Simulation summary

r²SCAN+rVV10 run on 8-formula-unit BaTiO3 perovskite supercell with 1 In substituted for Ti and 1 F for O, most stable configuration found, fully relaxed, P1 symmetry, pseudocubic a ≤ b ≤ c (remark: not checked against measurements; the cell is polar, so this may be a frozen ferroelectric's response; includes local shifts around the defects) finished: ionic polarization from formal charges = 18.9 μC/cm²